Σ3 (22-1)/(001)[1-10] ATGB in CsCl-type IrAl | r²SCAN | closest Al-Al approach: 2.65 Å | minimum Al–Ir separation: 2.46 Å | closest Ir-Ir approach: 2.72 Å
Al (aluminium) (space group Fm-3m), under a constant hydrostatic pressure of 4 GPa, in tension along [100], other stresses relaxed, stress and strain counted from the hydrostatic state | r²SCAN (remark: past the first instability in r2SCAN) | shortest Al–Al bond length at peak stress among bonds present in the unstrained crystal: 2.65 Å | longest Al–Al bond length at peak stress (bonds as defined in the unstrained crystal): 3.25 Å
Σ59 (553)[1-10] symmetric tilt grain boundary in CsCl-type RhAl | r²SCAN | closest Al-Al approach: 2.54 Å | minimum Al–Rh separation: 2.38 Å | closest Rh-Rh approach: 2.80 Å